With ωB97X-D3(BJ), we obtain for the gas-phase protolysis Ru(Me-amd)2(CO)2 + HCOOH → Ru(Me-amd)(HCOO)(CO)2 + HMe-amd (HMe-amd: N,N'-dimethylacetamidine, Me-amd: N,N'-dimethylacetamidinate) an interatomic distance R(H-N) of the newly created bond in the second product of 1.00 Å and a H–N Mayer bond order in the second product (new bond) of 0.97.

Calculations on the product adduct Sn(N(CH3)2)3(CH3O)···HN(CH3)2 of the gas-phase protolysis of Sn(N(CH3)2)4 by CH3OH (singlet spin state) with ωB97X-D3(BJ) yield a H–N distance (bond formed in the reaction) of 1.02 Å and a Mayer bond order (MBO) of the H–N bond created during the reaction of 0.94.

With ωB97X-D3(BJ), we obtain for the product complex of the gas-phase protolysis Nb(N(CH3)2)5 + N2H4 → Nb(N(CH3)2)4(NH2NH) + HN(CH3)2 (singlet) a H–N distance (bond formed in the reaction) of 1.03 Å and a Mayer bond order (MBO) of the H–N bond created during the reaction of 0.90.

Calculations on the gas-phase complex formed between MoOCl3 and N2H4 prior to the addition step that gives Mo(NH2NH)(OH)Cl3 (2S+1 = 2) with ωB97X-D3(BJ) yield an interatomic distance R(H-N) for the bond cleaved during the reaction of 1.02 Å, a Mayer bond order for the hydrogen–nitrogen bond that undergoes cleavage in the reaction of 0.94, a Mo–N distance (bond formed in the reaction) of 2.21 Å, a Mayer bond order (MBO) of the Mo–N bond created during the reaction of 0.56, a H–O distance (bond formed in the reaction) of 3.12 Å and a Mayer bond order (MBO) of the H–O bond created during the reaction of 0.00.

Calculations on the transition state of the gas-phase protolysis Hf(N(CH3)2)4 + (CH3)2NNH2 → Hf(CH3N(CH3)NH)(N(CH3)2)3 + HN(CH3)2 (singlet pathway) with ωB97X-D3(BJ) yield a d(H–N) of the forming bond of 1.35 Å and a Mayer bond order of the forming H-N bond of 0.39.

Calculations on the reactant complex of the gas-phase addition MoO2(acac)2 + N2H4 → MoO(NH2NH)(acac)2(OH) (singlet; acac: acetylacetonate) with ωB97X-D3(BJ) yield an interatomic distance R(H-N) for the bond cleaved during the reaction of 1.02 Å, a Mayer bond order for the hydrogen–nitrogen bond that undergoes cleavage in the reaction of 0.97, a Mo–N distance (bond formed in the reaction) of 3.93 Å, a Mayer bond order (MBO) of the Mo–N bond created during the reaction of 0.00, a H–O distance (bond formed in the reaction) of 2.32 Å and a Mayer bond order (MBO) of the H–O bond created during the reaction of 0.00.

With ωB97X-D3(BJ), we obtain for the reactant complex of the gas-phase protolysis Rh(Me-amd)(CO)2 + HBr → RhBr(CO)2 + HMe-amd (singlet; HMe-amd: N,N'-dimethylacetamidine, Me-amd: N,N'-dimethylacetamidinate) a H–N distance (bond formed in the reaction) of 2.86 Å and a Mayer bond order (MBO) of the H–N bond created during the reaction of 0.00.

Calculations on the transition state of the gas-phase protolysis Sb(N(CH3)2)3 + N2H4 → Sb(N(CH3)2)2(NH2NH) + HN(CH3)2 (singlet pathway) with ωB97X-D3(BJ) yield a d(H–N) of the forming bond of 1.20 Å and a Mayer bond order of the forming H-N bond of 0.57.